Within DFT (r2SCAN), the Σ53 (950)[001] symmetric tilt grain boundary in bcc W is found to have a radius of the largest interstitial hole, to the nearest nucleus of 2.13 Å.
Within RPBE on r2SCAN geometries, Cu on Ta's site in amorphous Ru50Ta50 (mean over sites) (remark: not checked against measurements; a learned potential made the glass; only 2 sites gave a value; sites were chosen for an easy hop of the host's atom) is found to have a binding energy to a neighbouring Ta vacancy (positive if they attract) of 0.01 eV and a barrier to hop into a neighbouring Ta vacancy of 0.51 eV.
Within scalar-relativistic r2SCAN, an isolated system of one neutral chromium atom and one neutral yttrium atom (energetically most favorable electronic state identified) is found to have an energy of the next electron configuration found above the lowest (0.25 Å apart) of 0.92 eV, an energy of the next electron configuration found above the lowest (0.3 Å apart) of 0.18 eV, an energy of the next electron configuration found above the lowest (0.35 Å apart) of 0.70 eV, an energy of the next electron configuration found above the lowest (0.45 Å apart) of 0.40 eV, an energy of the next electron configuration found above the lowest (1 Å apart) of 0.13 eV and an energy of the next electron configuration found above the lowest (1.1 Å apart) of 0.66 eV.
Within LAK on r2SCAN geometries, an O atom (bonded to 1 In, 1 Ga and 2 Zn; 2.99 Å from the defect) at an O vacancy holding one H (charge -1; as H on metal; the missing O was bonded to 2 In and 1 Zn; nearest metals In at 1.6 Å, In at 2.1 Å, In at 2.2 Å, Zn at 2.6 Å and Zn at 3.1 Å) in amorphous mixed oxide of indium, gallium and zinc in the atomic proportions 3:1:1 (remark: such values missed their lab check; a learned potential made the glass; it may ionize in a larger cell; metals trap two of the electrons, and in HSE06 such forms are almost never as stable as charge +1) is found to have a quadrupole coupling C_Q of ¹⁷O of 1.52 MHz.
Within HISS, the oxygen vacancy near the interface between nitrided SiO2 and the polar faces of 4H-SiC (1.5 Å inside amorphous SiO2 from interface 2 between nitrided SiO2 and the (000-1) C face of 4H-SiC, 2-fold Si-coordinated site) (remark: one site in one model; the same calculation in HSE06 missed its lab check) is found to have an effective correlation energy U (charge +1) of -0.34 eV.
The reaction O-H* + AlMe2(OiPr) → O-AlMe(OiPr)* + CH4 (AlMe2(OiPr) = isopropoxodimethylaluminium) on amorphous HfO2 with 6.7 OH/nm² (1.19 nm² periodic slab model) was studied in ωB97M-V//r2SCAN+rVV10 (remark: r2SCAN+rVV10 missed its lab check on barriers; one patch of a glass that a learned potential made), where its transition-state energy (relative to the separated reactants) equals -1.67 eV.
Within a mean-field microkinetic model on optB88-vdW//rev-vdW-DF2 (worse than guessing on published processes), an AB-type thermal ALD cycle for Ru on Ru(0001) (A = Ru(cod)(CO)3, B = (CH3)2NNH2) (doses: 10 Pa for 2 s then 100 Pa for 10 s, with 5 s purges, cod: 1,5-cyclooctadiene) (remark: this model missed its lab check; the model has no sink for the precursor's carbon, so any that stays limits growth; self-limited growth, with solid C favoured) is found to have a net Ru growth per cycle (400 °C) of 0.34 atoms/nm².
Within DFT (r2SCAN), an extra O atom at an interstitial site in a stack of amorphous HfO2 between TaN(001) electrodes (embedded 3.3 Å in the electrode at interface 1, 8.0×10¹³ cm⁻²) (remark: one site in one model) is found to have a length of the O atom's shortest bond, to Ta of 1.99 Å and a Bader charge of the O atom of -1.28 e.
The reaction O-H* + Ru(tmm)(CO)3 → O-Ru(CO)3(tmm·H)* (Ru(tmm)(CO)3 = tricarbonyl(trimethylenemethane)ruthenium) at a full inhibitor layer of (3-aminopropyl)triethoxysilane (bound by APTES + H* → SiC7H18NO2* + C2H6O; 1.4 per nm²) on amorphous SiO2 with 4.1 OH/nm² (1.45 nm² periodic slab model) was studied in r2SCAN+rVV10 (remark: not checked against measurements; an unconfirmed saddle; one patch of a glass that a learned potential made; the slab has a lower form), where its transition-state energy (relative to the separated reactants) equals 1.40 eV, its activation barrier (from the adsorbed state) equals 2.04 eV and its shift of the transition-state energy by the inhibitor (inhibited less uninhibited surface, each at its best site) equals 1.24 eV.
Within RPBE on rescaled r2SCAN geometries, C_i in orthorhombic titanium monosilicide (space group Pnma, no. 62) (minimum-energy position, for CH4 decomposing to dissolved C and free H2) (remark: not checked against measurements) is found to have a solution energy (without zero-point energy) of 3.02 eV and a solution energy (with zero-point energy from r2SCAN) of 2.47 eV.
Within LAK on r2SCAN geometries, an O atom (neighbours Ga at 1.84 Å (which has 4 O), Ga at 1.91 Å (3 O), Ga at 1.96 Å (5 O); 3.35 Å from the defect) at an O vacancy holding one H (charge -1; as H on metal; the missing O was bonded to 3 Ga; nearest metals Ga at 1.6 Å, Ga at 1.8 Å, Ga at 2.1 Å, Ga at 3.4 Å and Ga at 3.4 Å) in gallium zinc oxide (amorphous, 5 Ga per 1 Zn) (remark: such values missed their lab check; a learned potential made the glass; metals trap two of the electrons, and in HSE06 such forms are almost never as stable as charge +1) is found to have a quadrupole coupling C_Q of ¹⁷O of 4.83 MHz and a field-gradient asymmetry η of 0.32.
Within r2SCAN+rVV10, MgCp2 adsorbed on a free monolayer of MoS2, with one top S in 16 missing (coverage 0.72 × 10¹⁴ cm⁻², molecular state) (remark: not checked against measurements) is found to have an adsorption energy (negative if bound) of -0.55 eV.
Within DFT (r2SCAN), polar orthorhombic (Pca21) ZrO2 with Ge on 6.25% of the cation sites, with the dopants filling adjacent cation planes in turn, normal to the polar phase's c axis (stress-free, Zr30Ge2O64 cell) (remark: not checked against measurements) is found to have a mean optical permittivity of 4.96.
SiGe (F-43m) with P on 3.12% of the Si sites (7.3×10²⁰ cm⁻³) (ordered alloy, periodic array of neutral dopants, at the undoped r2SCAN lattice, no spin-orbit coupling) was studied in HSE06 on r2SCAN geometries (remark: this method missed its lab check), where its Fermi level above the valence band edge equals 1.301 eV, its optical effective mass of the electrons equals 0.379 m_e and its unscreened plasma energy equals 1.63 eV.
Within hybrid DFT (HSE06), As on Si's site next to N on Si's site in diamond cubic Si (space group Fd-3m) (in its lowest form at each charge) is found to have a lowest principal value of the elastic dipole (positive if it expands the crystal) (charge 0) of -19.5 eV, a middle principal value of the elastic dipole (positive if it expands the crystal) (charge 0) of -19.5 eV and a highest principal value of the elastic dipole (positive if it expands the crystal) (charge 0) of 4.2 eV.
Within DFT (r2SCAN), Br at a vacancy trap on the Ti sublattice of orthorhombic titanium disilicide (space group Fddd, no. 70) (Br coordinated by 4 Ti and 10 Si, one Si displaced from its lattice site onto the Ti sublattice) (remark: rough, from a coarse k-mesh) is found to have a relaxation volume of 10.5 Å³.
Within r2SCAN+rVV10, one Ir atom on free-standing graphene with a divacancy whose 4 rim atoms are replaced by N and O in turn (remark: this method missed its lab check) is found to have a binding energy (at its deepest site, against the free atom, positive if bound) of 4.68 eV, an energy relative to bulk Ir (at its deepest site) of 2.91 eV and an energy relative to an adatom on the pristine sheet (at its deepest site) of -3.49 eV.
the gas-phase ion-pair formation e⁻ + MoCl4(PMe3) → MoCl3(PMe3)⁺ + Cl⁻ + e⁻ was studied in PBE0-D3(BJ)//ωB97X-D3(BJ) (remark: not checked against measurements), where its thermochemical threshold energy at 0 K equals 6.35 eV.
the H3PO4-assisted Si(NHSiH3)(OH)2-NHSiH3 + H2O reaction (aqueous Si–N cleavage, silicon nitride cluster model) (explicit solvation by 3 further H2O, 1 mol dm⁻³ etchant, by an associative mechanism) was studied in ωB97M-V/SMD//B3LYP-D4 (remark: this method missed its lab check; ωB97M-V's Si-N barriers are far below those from measured etch rates), where its gas-phase electronic part of the Gibbs energy barrier at 25 °C equals 36.5 kJ/mol, its continuum solvation part of the Gibbs energy barrier at 25 °C equals 20.5 kJ/mol, its zero-point part of the Gibbs energy barrier at 25 °C equals -5.3 kJ/mol, its thermal enthalpy part of the Gibbs energy barrier at 25 °C equals -2.1 kJ/mol and its entropic (-TΔS) part of the Gibbs energy barrier at 25 °C equals 3.4 kJ/mol.
Within r2SCAN with HSE06 band edges, Si on Zr's site in HfZrO4 (space group P21) (an ordered alloy) (remark: a charge may not be stable; the host's gap may be too narrow; the carriers probably lie mostly on the host's atoms) is found to have a transition level above valence band (0/-1) of 4.79 eV and a transition level below conduction band (0/-1) of 0.92 eV.
Within scalar-relativistic PBE0, an isolated pair of neutral He and Ni atoms (lowest electronic state found, relative to the separate atoms) (remark: not checked against measurements) is found to have an interaction energy (0.6 Å apart) of 65.91 eV, an interaction energy (0.7 Å apart) of 38.25 eV, an interaction energy (0.8 Å apart) of 22.25 eV, an interaction energy (0.9 Å apart) of 12.86 eV, an interaction energy (1 Å apart) of 7.423 eV and an interaction energy (1.1 Å apart) of 4.362 eV.
Within r2SCAN+rVV10, one CO2 molecule in silicon oxycarbide (amorphous, 9 at% C, 0 at% H, model formula Si42C10O64) (guest stationary in the most stable position of one cell, its centre 2.97 Å from the nearest atom of the empty glass, nearest guest–host pair O–O at 2.96 Å) (remark: the glass is a bond-switching model; for the intact gas, which may also react with the glass) is found to have a Bader charge of the molecule of -0.02 e, a longest bond length in the molecule of 1.171 Å, a largest displacement of an atom of the glass of 0.05 Å and a strain energy of the glass of 0.01 eV.
the gas-phase dissociation SiCl(NMe2)⁺ → Si(NMe2) + Cl⁺ was studied in ωB97M-V//ωB97X-D3(BJ) (remark: not checked against measurements), where its dissociation energy at 0 K equals 8.95 eV.
Within transition-state theory on rev-vdW-DF2//r2SCAN+rVV10 (no better than guessing on published processes), the initial uptake of tricarbonyl(trimethylenemethane)ruthenium after the inhibitor acetylacetone (enol) (100 Pa; a layer with a one-molecule gap in each cell wherever it stays) on Cu2O(100) model of Cu native oxide with 5.6 bridging OH nm⁻² compared with amorphous SiO2 with 4.1 OH nm⁻² (under 10 Pa of precursor) (remark: this method missed its lab check on sticking probabilities; first steps on ideal surfaces, not a film's selectivity; one patch of a glass that a learned potential made; the limits are for a further step that takes 1 s or no time; the reference surface relaxed to a lower form; the slab has a lower form; this approach missed its lab check on selectivity; uptake on oxidised Cu is rough) is found to have a lower limit of log10 of the uptake rate on oxidised Cu over that on SiO2 (150 °C) of -12.5, a lower limit of log10 of the uptake rate on oxidised Cu over that on SiO2 (250 °C) of -11.0, a lower limit of log10 of the uptake rate on oxidised Cu over that on SiO2 (350 °C) of -9.1, a upper limit of log10 of the uptake rate on oxidised Cu over that on SiO2 (150 °C) of -7.3, a upper limit of log10 of the uptake rate on oxidised Cu over that on SiO2 (250 °C) of -3.6 and a upper limit of log10 of the uptake rate on oxidised Cu over that on SiO2 (350 °C) of -0.8.
Within ωB97M-V/SMD//B3LYP-D4, the aqueous oxidation of the Si-H bond of Si(NH2)3-H (a cluster model of hydrogen-rich nitride or polysilazane) by HO2⁻ (with 3 extra water molecules treated explicitly, 1 mol L⁻¹ etchant, oxidation via a multistep mechanism) (remark: this method missed its lab check; probably too high, as this functional overestimates saddles with a long O-O bond) is found to have a gas-phase electronic part of the Gibbs energy barrier at 25 °C of -37.7 kJ/mol, a continuum solvation part of the Gibbs energy barrier at 25 °C of 42.5 kJ/mol, a zero-point part of the Gibbs energy barrier at 25 °C of 10.3 kJ/mol, a thermal enthalpy part of the Gibbs energy barrier at 25 °C of -4.0 kJ/mol and an entropic (-TΔS) part of the Gibbs energy barrier at 25 °C of 58.0 kJ/mol.
The reaction Hf* + 4 F* + 3 CH4(g) → Hf vacancy + HfF(CH3)3(g) + 3 HF(g) at a top Hf atom (originally bonded to 6 F) on amorphous HfOF2 (1.39 nm² cell) was studied in r2SCAN+rVV10 (remark: this method missed its lab check on which materials etch; one site of one small amorphous model), where its overall reaction energy per atom removed equals 10.19 eV.
Within HSE06 ΔSCF, an Al atom (bonded to 3 N at 1.81 to 1.82 Å; 2.4 Å from the defect's centre; 5.9 Å into the Al0.25Ga0.75N from the interface at the Ga face (0001) of Al0.25Ga0.75N) at an N vacancy (charge +3; 6.1 Å into the Al0.25Ga0.75N from the interface at the N face (000-1) of Al0.25Ga0.75N) in a stack of Al2O3 on Al0.25Ga0.75N(0001) (remark: atoms' shifts narrowly missed their lab check; one small model of the interface; the glass has partly ordered; the frozen core made Al's shifts 12% off in test molecules) is found to have a core-level Al 2p binding-energy shift (relative to the same atom without the defect) of 1.94 eV.
Mg-substituted wurtzite ZnO (33.3% cation-site substitution) ((0001)-oriented film at -2% biaxial strain, single Zn32Mg16O48 special quasirandom structure) was studied in DFT-LDA (remark: the same calculation in r2SCAN+rVV10 missed its lab check), where its optical permittivity perpendicular to c equals 3.98 and its optical permittivity along c equals 4.11.
Within spin-polarized r2SCAN+rVV10 on geometries relaxed without spin, a short-circuited LaNiO3(001)/HfO2(001)/LaNiO3(001) capacitor with a polar Pca2_1 film and NiO2-terminated electrodes (8 cation planes thick, cubic perovskite LaNiO3 strained to fit the film, abrupt single-domain model, polarization counted from cubic fluorite) (remark: the same calculation in HSE06 missed its lab check; the electrode is strained by up to 6.6%; an electrode reconstructed; a band edge is near the Fermi level in r2SCAN+rVV10, so carriers may spill into the film) is found to have an electron barrier (interface that the polarization points away from) of 4.92 eV, an electron barrier (interface that the polarization points toward) of 4.61 eV, a hole barrier (interface that the polarization points away from) of 0.03 eV and a hole barrier (interface that the polarization points toward) of 0.34 eV.
Within r2SCAN+rVV10//rev-vdW-DF2, splitting of chemisorbed CH3N(CH2)CH2 into adsorbed CH3N(CH)CH2 and a hydrogen adatom on Al-terminated RuAl(100) (remark: not checked against measurements) is found to have a reaction energy (each species adsorbed separately) of 0.69 eV.
Within DFT (PBEsol), the band of the bend of SiH bonded to two Ge and Si (2 modes per cell) at the reacting site before the step Si-H* + MoO2Cl2 → Si-MoO2Cl* + HCl on H-terminated Si0.5Ge0.5(100)-(2×1) (one H per dimer atom) (slab model with a cell area of 1.2 nm²) (remark: not checked against measurements; one random arrangement of the alloy) is found to have an infrared intensity (per cell, field normal to the surface) of 0.1 km/mol.
A Zn atom (bonded to 5 O and 1 H; to 5 O without the defect; 1.75 Å from the defect) at interstitial H (charge -1; as H on metal; nearest metals Zn at 1.7 Å, Zn at 1.7 Å, Zn at 1.8 Å, Zn at 2.8 Å and In at 3.2 Å) in amorphous In-Zn oxide (In:Zn = 1:2) was studied in DFT (r2SCAN) (remark: not checked against measurements; a learned potential made the glass; it may ionize in a larger cell; usually not the lowest form at this charge; without the cell's charged background, about 0.2 eV higher per unit of positive charge; with the core hole its sign may differ), where its initial-state Zn 1s binding-energy shift (relative to its element's mean in the defect-free film) equals -0.20 eV and its initial-state Zn 1s binding-energy shift (relative to the same atom without the defect) equals -0.17 eV.